Calculated properties

crystal; space group; case; functional; remark; result
Hf3NbC4; Cmmm; -; GGA-PBEsol; -; "density of electronic states g(E) within roughly 0.2 eV on either side of the Fermi level 0.218 states/eV per atom; Hill-averaged shear modulus GH 205.9 GPa; isotropic Young's modulus in the Voigt–Reuss–Hill (VRH) scheme 491.8 GPa; ν_VRH 0.194; longitudinal sound velocity vl (polycrystalline) 6.776 km/s; transverse wave speed cT in a polycrystalline solid 4.174 km/s"
MoPt2-type VPt2; Immm; +2% biaxial strain in the (001) plane; mBEEF; -; "density of electronic states g(E) within roughly 0.2 eV on either side of the Fermi level 0.684 states/eV per atom; average band velocity magnitude at EF 4.683 10⁵ m/s; elastic strain energy 17.88 meV atom⁻¹; direction-averaged in-plane stress σip (positive for tension) 9.467 GPa"
RhPt2Sn; P4/mmm; -2.4% uniaxial strain along [110]; WC; -; "density of electronic states g(E) within roughly 0.2 eV on either side of the Fermi level 0.656 states/eV per atom; average band velocity magnitude at EF 3.018 10⁵ m/s"
GaCuZr4; No. 97; -; TM; -; density of electronic states g(E) within roughly 0.2 eV on either side of the Fermi level 1.021 states/eV per atom
PbSn4Si3; No. 160; in the Sn4GeSi3 lattice; MS2; -; density of electronic states g(E) within roughly 0.2 eV on either side of the Fermi level 0.165 states/eV per atom
PbTe3; No. 123; in the SnTe3 lattice; GGA-PBEsol; doubtful: the k-mesh, or the interpolation on it, may be too coarse; "density of electronic states g(E) within roughly 0.2 eV on either side of the Fermi level 0.423 states/eV per atom; average band velocity magnitude at EF 10.92 10⁵ m/s"
In3ZnSr2; No. 8; -; r²SCAN; -; "density of electronic states g(E) within roughly 0.2 eV on either side of the Fermi level 0.322 states/eV per atom; direction-averaged Drude plasma frequency 3.303 eV; directionally averaged resistivity–mean free path product 28.46 10⁻¹⁶ Ω m²"
CsCl-type cadmium oxide; -; -; DFT-LDA; -; "density of electronic states g(E) within roughly 0.2 eV on either side of the Fermi level 0.269 states/eV per atom; average band velocity magnitude at EF 1.600 10⁵ m/s; total energy with respect to the NaCl-type structure 375.1 meV atom⁻¹"
CaRhCu4; F-43m; -; GGA-PBEsol; -; "density of electronic states g(E) within roughly 0.2 eV on either side of the Fermi level 0.402 states/eV per atom; Hill-averaged shear modulus GH 53.67 GPa; isotropic Young's modulus in the Voigt–Reuss–Hill (VRH) scheme 141.3 GPa; elastic constant C11 191.3 GPa; elastic constant C12 97.02 GPa; elastic constant C44 58.52 GPa"
Cu4SSeTe2; No. 156; -; GGA-PBEsol; -; density of electronic states g(E) within roughly 0.2 eV on either side of the Fermi level 0.696 states/eV per atom
AlCdPt2; No. 123; -; GGA-PBEsol; -; "density of electronic states g(E) within roughly 0.2 eV on either side of the Fermi level 0.293 states/eV per atom; Hill-averaged shear modulus GH 53.82 GPa; isotropic Young's modulus in the Voigt–Reuss–Hill (VRH) scheme 146.6 GPa; elastic constant C11 255.1 GPa; elastic constant C12 120.1 GPa; elastic constant C13 154.9 GPa"
Ta2W4Mo; R-3m; +0.8% uniaxial strain along [0001]; HSE; -; "density of electronic states g(E) within roughly 0.2 eV on either side of the Fermi level 0.283 states/eV per atom; elastic strain energy 0.957 meV atom⁻¹; uniaxial stress (+ tensile, − compressive) 2.118 GPa"
ZnAgYCa; No. 216; -; HSE; -; density of electronic states g(E) within roughly 0.2 eV on either side of the Fermi level 0.582 states/eV per atom
AlTa8; No. 139; (001) in-plane biaxial strain of +1%; DFT-LDA; -; density of electronic states g(E) within roughly 0.2 eV on either side of the Fermi level 1.086 states/eV per atom
InNiBa; No. 194; -; GGA-PBEsol; -; "density of electronic states g(E) within roughly 0.2 eV on either side of the Fermi level 0.803 states/eV per atom; elastic constant C11 57.13 GPa; elastic constant C12 70.47 GPa; elastic constant C13 29.79 GPa; elastic constant C33 48.88 GPa; elastic constant C44 10.50 GPa"
Pt5PdCo2; No. 139; +2.4% strain along [001], no Poisson relaxation; r2SCAN+rVV10; -; "density of electronic states g(E) within roughly 0.2 eV on either side of the Fermi level 0.782 states/eV per atom; spin polarization near the Fermi level -20.29 %; highest spin magnetic moment among all atomic sites 2.290 μB; uniaxial stress (+ tensile, − compressive) 7.526 GPa"
Hf3C2N; No. 139; -; WC; -; density of electronic states g(E) within roughly 0.2 eV on either side of the Fermi level 0.201 states/eV per atom
L12 TiPt3; No. 221; -; BEEF-vdW; doubtful; density of electronic states g(E) within roughly 0.2 eV on either side of the Fermi level 0.500 states/eV per atom
AlW2; No. 140; -; rev-vdW-DF2; -; density of electronic states g(E) within roughly 0.2 eV on either side of the Fermi level 0.618 states/eV per atom
NbGeP; No. 129; -; r²SCAN; -; density of electronic states g(E) within roughly 0.2 eV on either side of the Fermi level 0.259 states/eV per atom
Al5Ti3; No. 123; in the Ti3Pd5 lattice; r2SCAN+SOC; -; density of electronic states g(E) within roughly 0.2 eV on either side of the Fermi level 1.061 states/eV per atom
ordered Ba0.5Sr0.5Ni2; No. 71; -; HISS; -; density of electronic states g(E) within roughly 0.2 eV on either side of the Fermi level 0.299 states/eV per atom
RuNbGe; No. 187; -; DFT-LDA; -; "density of electronic states g(E) within roughly 0.2 eV on either side of the Fermi level 0.489 states/eV per atom; average band velocity magnitude at EF 5.778 10⁵ m/s"
AuRh5; No. 123; -; r²SCAN; -; density of electronic states g(E) within roughly 0.2 eV on either side of the Fermi level 1.369 states/eV per atom